Calculated properties

Rb2PtSe2 (Immm, No. 71); r²SCAN+rVV10 and r²SCAN; electron Frohlich coupling: 1.92; electron polaron binding: 29 meV; electron polaron mass: 0.95 m_e; hole Frohlich coupling: 2.68; hole polaron binding: 41 meV; hole polaron mass: 2.6 m_e
YMoN3 (C2/c, No. 15), 300 K; r²SCAN; median speed (heat carriers along the worst direction): 2.0 km/s; median lifetime (heat carriers along the worst direction): 11 ps
calcium dodecahydro-closo-dodecaborate (C2/c, No. 15); r²SCAN; electronic permittivity: 3.08; ionic permittivity: 2.54; refractive index: 1.75; birefringence: 0.029; reflectance below the gap: 0.075; electronic polarisability: 22.6 Å³ per formula unit
Ba3B6O11F2 (P21), electrons; HSE06 with spin–orbit coupling; Seebeck coefficient at 900 K (doping 1e+18 per cm³): -582 μV/K; Seebeck coefficient at 900 K (doping 1e+19 per cm³): -385 μV/K; Seebeck coefficient at 900 K (doping 1e+20 per cm³): -197 μV/K; Seebeck coefficient at 900 K (doping 1e+21 per cm³): -59 μV/K
Ag2GeSiTe4 (Fmm2, No. 42), p-type carriers; r²SCAN with spin–orbit coupling (remark: The undoped crystal's own electrons and holes change the coefficient by 10 μV/K or more up to 10¹⁸ per cm³ at 300 K, up to 10¹⁹ at 600 K and up to 10²⁰ at 900 K, and the second set's often at heavier doping and lower temperature too. Those values, of which some even have their sign reversed, hang on the gap, and on giving electrons and holes the same relaxation time. r2SCAN usually makes a gap too narrow. HSE06 gives these bands a gap of 0.41 eV); Seebeck coefficient at 300 K (doping 1e+18 per cm³): 146 μV/K; Seebeck coefficient at 300 K (doping 1e+19 per cm³): 218 μV/K; Seebeck coefficient at 300 K (doping 1e+20 per cm³): 96 μV/K; Seebeck coefficient at 300 K (doping 1e+21 per cm³): 46 μV/K
KCu2Se2 (I4/mmm, No. 139); r²SCAN; plasma energy: 2.6 eV; root mean square Fermi speed: 0.33 ×10⁶ m/s; coupling weighted logarithmic mean phonon energy: 9.6 meV; coupling weighted root mean square phonon energy: 13 meV; lambda times mean square phonon energy: 43 meV²; phonon energy below which half of lambda lies: 9.4 meV
olivine-type Ca2SnS4; r²SCAN+rVV10; rms displacement at 298 K (Ca, a): 0.123 Å; rms displacement at 298 K (Ca, b): 0.117 Å; rms displacement at 298 K (Ca, c): 0.111 Å; rms displacement at 298 K (Sn, a): 0.112 Å; rms displacement at 298 K (Sn, b): 0.112 Å; rms displacement at 298 K (Sn, c): 0.088 Å
Sr2MgAsP (Cmc21); r²SCAN and r²SCAN+rVV10; largest Pockels coefficient: 1.65 pm/V; largest n3r: 32.6 pm/V; largest n3r over the permittivity along the field: 2.41 pm/V
NbRuP (Pnma), holes; r²SCAN with spin–orbit coupling (remark: The undoped crystal's own electrons and holes change the coefficient by 10 μV/K or more up to 10²¹ per cm³ at 300 K, up to 10²¹ at 600 K and up to 10²¹ at 900 K, and the second set's often at heavier doping and lower temperature too. Those values, of which some even have their sign reversed, hang on the overlap, and on giving electrons and holes the same relaxation time. r2SCAN can close a real gap. HSE06 gives these bands no gap); Seebeck coefficient at 900 K (doping 1e+18 per cm³): -10 μV/K; Seebeck coefficient at 900 K (doping 1e+19 per cm³): -10 μV/K; Seebeck coefficient at 900 K (doping 1e+20 per cm³): -9 μV/K; Seebeck coefficient at 900 K (doping 1e+21 per cm³): -1 μV/K
Cu6Sn5 (C2/c, No. 15); r²SCAN; rms displacement along one axis at 0 K (Cu): 0.047 Å; rms displacement along one axis at 0 K (Sn): 0.039 Å
BiSiTe3 (R-3, No. 148), 300 K; r²SCAN+rVV10; lattice thermal conductivity within one 100 nm grain (a): 1.8 W/(m K); lattice thermal conductivity within one 100 nm grain (b): 1.8 W/(m K); lattice thermal conductivity within one 100 nm grain (c): 0.42 W/(m K)
YAl3C3 (P63/mmc); r²SCAN; highest mode slope: 6.9 cm-1/GPa; highest mode Gruneisen parameter: 1.34; least Gruneisen parameter of modes from 50 cm-1: 0.86; bulk modulus: 167 GPa
GaSiO3 (P-31m, No. 162), 300 K; r²SCAN; frequency below which heat is carried (50%): 76 cm-1; frequency below which heat is carried (90%): 157 cm-1
PrCd3P3 (P63/mmc, No. 194); r²SCAN; mean electronic permittivity: 12.06
HoP (Fm-3m); r²SCAN with spin–orbit coupling (remark: The undoped crystal's own electrons and holes change the coefficient by 10 μV/K or more up to 10²⁰ per cm³ at 300 K, up to 10²¹ at 600 K and up to 10²¹ at 900 K, and the second set's often at heavier doping and lower temperature too. Those values, of which some even have their sign reversed, hang on the overlap, and on giving electrons and holes the same relaxation time. r2SCAN can close a real gap. In the DFT code and without spin-orbit coupling, HSE06 gives these bands no gap); undoped Seebeck coefficient with scattering by density of states (300 K): -5 μV/K; undoped Seebeck coefficient with scattering by density of states (600 K): -10 μV/K; undoped Seebeck coefficient with scattering by density of states (900 K): -15 μV/K
CrVO4-type VPO4 (Cmcm), at 300 K; r²SCAN+U; cubic forces at classical thermal displacements percent of harmonic: 13; four phonon percent of heat carrying phonons scattering: 3; tunnelling percent of conductivity: 1